Simulation summary

transition-state theory on HSE06-D3(BJ)//r2SCAN+rVV10 predicts that the reaction O-H* + MoCl5 → O-MoCl4* + HCl at a full inhibitor layer of benzotriazole (bound by benzotriazole + OH* → C6H4N3* + H2O; 2.1 per nm²) on amorphous SiO2 with 4.1 OH per nm² (1.45 nm² cell, gas at 10 Pa) (remark: not checked against measurements; one patch of a glass that a learned potential made; the slab has a lower form; with estimated vibrations) has a Arrhenius activation energy of the reaction from the adsorbed state (400 °C) of 1.06 eV, a log10 of the rate constant of the reaction from the adsorbed state in s⁻¹ (400 °C) of 5.2, a log10 of the reverse rate constant in s⁻¹ (400 °C) of 9.4 and a log10 of the reaction probability per collision (400 °C) of -4.7.